With CHGNet 0.3.0 (machine-learned potential), we obtain for MoZrLi2O6 (#146) a single-crystal elastic constant C11 of 129.9 GPa, a single-crystal elastic constant C12 of 66.99 GPa, a single-crystal elastic constant C13 of 7.73 GPa, a single-crystal elastic constant C33 of 66.66 GPa and a single-crystal elastic constant C44 of 3.06 GPa.
With r2SCAN meta-GGA, we obtain for B2 RuNb (#221) (remark: doubtful: the cell is unstable against strain in DFT) a single-crystal elastic constant C11 of 125.8 GPa, a single-crystal elastic constant C12 of 311.8 GPa and a single-crystal elastic constant C44 of 70.20 GPa.
Calculations on InSmSr2 (#225) with PET-OMat-S (machine-learned potential) yield a single-crystal elastic constant C11 of 14.31 GPa, a single-crystal elastic constant C12 of 24.69 GPa and a single-crystal elastic constant C44 of 20.04 GPa.
Calculations on NbLiBr3 (#194) with DFT (PBE) yield a single-crystal elastic constant C11 of 27.34 GPa, a single-crystal elastic constant C12 of 29.51 GPa, a single-crystal elastic constant C13 of 9.07 GPa, a single-crystal elastic constant C33 of 46.66 GPa and a single-crystal elastic constant C44 of -1.30 GPa.
Calculations on Ti2RbCP (#99) with DFT (PBEsol) yield a single-crystal elastic constant C11 of 126.6 GPa, a single-crystal elastic constant C12 of 70.32 GPa, a single-crystal elastic constant C13 of 16.10 GPa, a single-crystal elastic constant C33 of 58.96 GPa and a single-crystal elastic constant C44 of 0.05 GPa.
With DFT (PBEsol), we obtain for body-centered cubic Ti (remark: doubtful: the cell is unstable against strain in DFT) a single-crystal elastic constant C11 of 102.4 GPa, a single-crystal elastic constant C12 of 121.2 GPa and a single-crystal elastic constant C44 of 39.83 GPa.
As measured, Pd (Fm-3m) has a C11 of 226.51 GPa (single crystal, 220 K), a C12 of 177.1 GPa (single crystal, 293 K, ultrasonic) and a C44 of 72 GPa (cubic, single crystal, 298 K, adiabatic). With GFN1-xTB (tight binding), we obtain for fcc Pd a single-crystal elastic constant C11 of 149.6 GPa, a single-crystal elastic constant C12 of 151.3 GPa and a single-crystal elastic constant C44 of 17.17 GPa.
With PET-OMat-S (machine-learned potential), we obtain for PtRu7 (#123) a single-crystal elastic constant C11 of 447.3 GPa, a single-crystal elastic constant C12 of 125.1 GPa, a single-crystal elastic constant C13 of 188.5 GPa, a single-crystal elastic constant C33 of 468.6 GPa and a single-crystal elastic constant C44 of 112.8 GPa.
Calculations on SnPbCu2Se4 (#82) with PET-OMat-S+D3(BJ) (machine-learned potential) yield a single-crystal elastic constant C11 of 53.44 GPa, a single-crystal elastic constant C12 of 42.62 GPa, a single-crystal elastic constant C13 of 43.20 GPa, a single-crystal elastic constant C33 of 54.63 GPa and a single-crystal elastic constant C44 of -35.43 GPa.
Calculations on AlAgPtNi (#216) with DFT (PBEsol) (remark: doubtful: the cell is unstable against strain in DFT) yield a single-crystal elastic constant C11 of 150.1 GPa, a single-crystal elastic constant C12 of 200.8 GPa and a single-crystal elastic constant C44 of 48.99 GPa.
With PET-OMAD-S (machine-learned potential), we obtain for Sn3C3Si2 (#156) (remark: doubtful: it relaxed to a cell whose proportions differ from the given one's by over 8%) a single-crystal elastic constant C11 of 167.6 GPa, a single-crystal elastic constant C12 of 76.95 GPa, a single-crystal elastic constant C13 of 81.13 GPa, a single-crystal elastic constant C33 of 93.37 GPa and a single-crystal elastic constant C44 of -9.19 GPa.
With SevenNet-l3i5 (machine-learned potential), we obtain for GaInBi2O6 (#164) a single-crystal elastic constant C11 of 51.88 GPa, a single-crystal elastic constant C12 of 197.2 GPa, a single-crystal elastic constant C13 of 78.77 GPa, a single-crystal elastic constant C33 of 184.1 GPa and a single-crystal elastic constant C44 of -23.07 GPa.
With SevenNet-l3i5 (machine-learned potential), we obtain for SnNi2Ru (#225) a single-crystal elastic constant C11 of 174.1 GPa, a single-crystal elastic constant C12 of 193.6 GPa and a single-crystal elastic constant C44 of 63.48 GPa.
With SevenNet-0 (machine-learned potential), we obtain for AuBS2 (P3m1) a single-crystal elastic constant C11 of 47.56 GPa, a single-crystal elastic constant C12 of 126.7 GPa, a single-crystal elastic constant C13 of 101.9 GPa, a single-crystal elastic constant C33 of 232.9 GPa and a single-crystal elastic constant C44 of 1.41 GPa.
Calculations on ReSrO3 (#186) with MACE-MPA-0 (machine-learned potential) (remark: doubtful: it relaxed to a cell whose proportions differ from the given one's by over 8%) yield a single-crystal elastic constant C11 of 29.22 GPa, a single-crystal elastic constant C12 of 145.7 GPa, a single-crystal elastic constant C13 of 31.42 GPa, a single-crystal elastic constant C33 of 213.2 GPa and a single-crystal elastic constant C44 of -3.16 GPa.
With PET-MAD-S 1.6 (machine-learned potential), we obtain for In (#221) a single-crystal elastic constant C11 of 84.41 GPa, a single-crystal elastic constant C12 of 20.94 GPa and a single-crystal elastic constant C44 of -1.90 GPa.
With optB88-vdW, we obtain for PbBrI (#216) (at 4 GPa) a single-crystal elastic constant C11 of 77.68 GPa, a single-crystal elastic constant C12 of 30.25 GPa and a single-crystal elastic constant C44 of 0.07 GPa.
With SevenNet-l3i5 (machine-learned potential), we obtain for NiCoFe (#107) a single-crystal elastic constant C11 of 232.9 GPa, a single-crystal elastic constant C12 of 252.4 GPa, a single-crystal elastic constant C13 of 222.5 GPa, a single-crystal elastic constant C33 of 333.5 GPa and a single-crystal elastic constant C44 of 144.8 GPa.
Experimentally, HfN (Fm-3m) has a C11 of 679 GPa (rock salt). Calculations on rock-salt HfN with DFT (PBEsol) (remark: doubtful) yield a single-crystal elastic constant C11 of 657.0 GPa.
Calculations on B2 GaNi with r2SCAN meta-GGA (remark: doubtful) yield a single-crystal elastic constant C11 of 199.8 GPa and an isotropic Poisson ratio (VRH) of 0.370.
With PET-MAD-S 1.6+D3(BJ) (machine-learned potential), we obtain for InSbSTe2 (R3m) a single-crystal elastic constant C11 of 30.63 GPa, a single-crystal elastic constant C12 of 70.81 GPa, a single-crystal elastic constant C13 of 17.98 GPa, a single-crystal elastic constant C33 of 39.52 GPa and a single-crystal elastic constant C44 of -2.24 GPa.
Calculations on BiInZn6 (#166) with PET-MAD-S 1.6 (machine-learned potential) yield a single-crystal elastic constant C11 of 105.2 GPa, a single-crystal elastic constant C12 of 52.84 GPa, a single-crystal elastic constant C13 of 35.01 GPa, a single-crystal elastic constant C33 of 54.22 GPa and a single-crystal elastic constant C44 of -9.64 GPa.
Calculations on ReBeN2 (#194) with MACE-MPA-0 (machine-learned potential) yield a single-crystal elastic constant C11 of -445.0 GPa, a single-crystal elastic constant C12 of 1296 GPa, a single-crystal elastic constant C13 of 197.7 GPa, a single-crystal elastic constant C33 of 524.8 GPa and a single-crystal elastic constant C44 of 19.60 GPa.
Calculations on ScLaO3 (#156) with MACE-MPA-0 (machine-learned potential) (remark: doubtful: the cell is unstable against strain in DFT) yield a single-crystal elastic constant C11 of 152.1 GPa, a single-crystal elastic constant C12 of 132.7 GPa, a single-crystal elastic constant C13 of 61.86 GPa, a single-crystal elastic constant C33 of 117.2 GPa and a single-crystal elastic constant C44 of 45.21 GPa.